r2SCAN+rVV10 run on coincidence interface of Al3Sc(111) with two sheets of graphene, matched at 3:16 surface cells, rotated by 30°, graphene strained by 1.8% and 1.8% (remark: not checked against measurements; an idealized interface) finished: work of cleaving inside the Al3Sc, leaving its interfacial layer attached = 2.62 J/m²